DFT results

UO3 [P212121] | DFT-HSE06 | calculated widest gap in the density of states around EF: 3.704 eV | calculated energy of the lowest unoccupied state relative to the highest occupied state: 3.704 eV [measured: UO3 (phase not stated): band gap 2.3 eV]
(10-10)-oriented hexagonal Zr-Pt-Cu-Al compound Zr3PtCu2Al3 surface [P-62m, #189], 11.4 Å slab | r2SCAN+SOC (remark: doubtful: it includes the strain energy of another functional's geometry) | surface energy γ: 2.20 J m⁻²
tetragonal VSc2AsO8 [I-4m2, #119] | DFT-PBEsol | electron band mass: 1.79 m_e
trigonal ordered Ga0.5Al0.5P [P3m1, #156], substitutional lead impurity at the aluminum site (PbAl) (site 3 of 4), site fraction 1/16 | DFT-HSE06 (remark: doubtful: it includes the strain energy of another functional's geometry) | ΔE_sub: 3.00 eV
Hf2FePtSb2 [I-42d] | DFT-PBEsol | Debye temperature derived from elastic moduli: 305.6 K
tetragonal Hf-Zr-Cu compound HfZr2Cu [P4/mmm, #123], neutral zirconium self-interstitial (Zr_{i}), simulation box of 32 atoms | DFT-PBEsol | near-Fermi-level density of states (DOS, window half-width ≈ 0.4 eV): 0.990 states/eV per atom
rhombohedral Pt6Sr2BSb [R-3m, #166], substitutional aluminum impurity at the boron site (AlB), site fraction 1/4 | DFT-PBEsol | near-Fermi-level density of states (DOS, window half-width ≈ 0.4 eV): 0.423 states/eV per atom
tetragonal lanthanum ruthenium iron phosphide (LaRuFeP2) [I-4m2, #119], substitutional lutetium impurity at the lanthanum site (LuLa), site fraction 1/5 | DFT-r2SCAN | near-Fermi-level density of states (DOS, window half-width ≈ 0.4 eV): 0.510 states/eV per atom
Li2S [Pnma], (010) surface, 3.8 Å film | DFT-r2SCAN | electron affinity χ: 1.35 eV
tetragonal Sr-Mg-Ti-Pt compound SrMgTiPt2 [I-4m2, #119], substitutional cadmium impurity at the magnesium site (CdMg), site fraction 1/5 | DFT-PBEsol | near-Fermi-level density of states (DOS, window half-width ≈ 0.4 eV): 0.901 states/eV per atom
rhombohedral Mg-Al compound Mg5Al9 [R-3m, #166], neutral vacancy on the aluminum sublattice (VAl) (site 3 of 3), simulation box of 56 atoms | DFT-HSE06 | near-Fermi-level density of states (DOS, window half-width ≈ 0.4 eV): 0.360 states/eV per atom
(11-20)-oriented rhombohedral Co-Ag-Cu compound Co3Ag2Cu2 surface [R3m, #160], 5.2 Å slab | DFT-PBEsol | near-Fermi-level density of states (DOS, window half-width ≈ 0.2 eV): 0.822 states/eV per atom | spin polarization P close to the Fermi level: -53.25 % | maximum site-projected spin moment: 1.853 μ_B
tetragonal MgLa2CBi [P4/mmm, #123], neutral vacancy on the magnesium sublattice (VMg), simulation box of 40 atoms | DFT-r2SCAN | mean outward relaxation of the nearest neighbours around the defect: 0.223 angstrom | maximum atomic displacement in the host lattice: 0.223 angstrom
monoclinic Mg-Au-Al compound MgAu8Al2 [C2/m, #12] | SCAN+rVV10 | near-Fermi-level density of states (DOS, window half-width ≈ 0.4 eV): 0.231 states/eV per atom
HBiSe2O6 [Cmc21], sheet, 1 layer | rVV10 (remark: doubtful) | E_vac − E_VBM: 6.53 eV
(110)-oriented cubic TbBa2SbO6 surface [Fm-3m, #225], 6.0 Å slab | DFT-PBEsol | E_vac − EF: 3.32 eV
cubic iridium germanide (IrGe2) [Fm-3m, #225], substitutional silicon impurity at the germanium site (SiGe), site fraction 1/16 | DFT-r2SCAN | a-axis lattice constant: 5.905 angstrom | average distance from the dopant site to its 4 nearest neighbors: 2.487 angstrom | change in cell volume per atom: -0.661 %
trigonal tantalum tungsten nitride (TaWN) [P31m, #157], (10-10) face, 18.0 Å slab | MS-PBEl | E_vac − EF: 4.10 eV
beta-molybdenum disilicide [P6222, #180], substitutional gadolinium impurity at the molybdenum site (GdMo), site fraction 1/9 | DFT-PBEsol | a-axis lattice constant: 4.673 angstrom | c: 6.560 angstrom | average distance from the dopant site to its 10 nearest neighbors: 2.715 angstrom | change in cell volume per atom: 3.872 %
(010)-oriented monoclinic Ta-Co-Cu compound Ta2Co3Cu3 surface [Cm, #8], 5.4 Å slab | HISS | calculated band gap Eg: 0.00 eV
orthorhombic BiSbS2I2 [Pmn21, #31] | HSE06@PBE | calculated Eg^dir: 2.394 eV
monoclinic lanthanum chromium oxide (La2CrO6) [C2/c, #15], (001) face, 4.0 Å slab | HISS+SOC | E_vac − E_VBM: 6.84 eV
CuGeSiP3, (010) film, about 8 Å thick (on the ordered crystal's own axes) | vdW-DF3-opt1 | E_vac − E_VBM: 5.29 eV
monoclinic zirconium tungstate (ZrW2O8) [C2/m, #12] | rSCAN (remark: doubtful) | hole conductivity effective mass (directional harmonic mean): 3.326 m_e
tetragonal La-Rh-Sn compound LaRhSn5 [P4/mmm, #123], substitutional indium impurity at the tin site (InSn) (11-fold site), site fraction 1/20 | DFT-PBEsol | near-Fermi-level density of states (DOS, window half-width ≈ 0.4 eV): 0.469 states/eV per atom
tetragonal lithium cadmium aluminum selenide (LiCd2AlSe4) [I-4, #82], substitutional tin impurity at the aluminum site (SnAl), site fraction 1/5 | DFT-HSE06 | calculated widest gap in the density of states around EF: 1.496 eV | net μ_spin per cell: 1 μ_B | maximum site-projected spin moment: 0.133 μ_B
rhombohedral cesium copper antimonide (Cs5CuSb2) [R-3m, #166] | DFT-r2SCAN | formation energy from the elements: -0.49 eV per atom
tetragonal V-Rh-Ga compound VRh2Ga [P4/mmm, #123], substitutional gold impurity at the rhodium site (Au_{Rh}), site fraction 1/16 | DFT-HSE06 (remark: doubtful: the cells may differ in a second way, such as a distortion that only some of them made, so their differences needn't come from the stated change) | near-Fermi-level density of states (DOS, window half-width ≈ 0.4 eV): 0.382 states/eV per atom
orthorhombic vanadium tin sulfide (VSnS4) [Imma, #74] | TM | magnetic moment: 0.17 Bohr magnetons per atom
(101)-oriented tetragonal Hf-Rh-Zn compound Hf5Rh4Zn surface [P4/mmm, #123], 12.9 Å slab | DFT-HSE06 | calculated band gap Eg: 0.00 eV
(110)-oriented tetragonal Ca-La-Zn compound CaLaZn surface [I4mm, #107], 10.2 Å slab | DFT-PBEsol | near-Fermi-level density of states (DOS, window half-width ≈ 0.2 eV): 1.174 states/eV per atom
CoNiPt2 [P-1] | DFT-r2SCAN | mean atomic volume: 13.2 Å³ per atom